Calculated properties

* CaCu3O4 (space group Pm-3n): r²SCAN+DMFT at 600 K DMFT magnetic-ion character of the band-edge states (lesser of the two edge values, 0 if there is no gap or a broad band defines it) 54 %